Simulation summary

C2H4 adsorbed on chlorinated monoclinic HfO2(-111), with 2.3 terminal Cl and 6.9 bridging Cl per nm², coverage 0.76 per nm², intact | ωB97M-V//r²SCAN+rVV10 (remark: not checked against measurements) | adsorption energy E_ads (negative = exothermic): -0.29 eV